Calculated properties

Sc2CoGa(110) surface (Fm-3m, no. 225), 9.0 Å slab
functional: DFT-PBEsol
remark: not the ground state
density of states within about 0.2 eV of the Fermi energy: 0.787 states/eV per atom
max. atomic spin moment m_s: 0.000 μB